Simulation summary

crystal  symmetry  case  functional  calculated bandgap energy [eV]
FeCo5Ni2  I4/mmm  (100) surface, 5.2 Å film  DFT (r2SCAN)  0.00
monoclinic Bi₃In₄LaO₁₂  Pm, #6  -  DFT (LDA)  2.69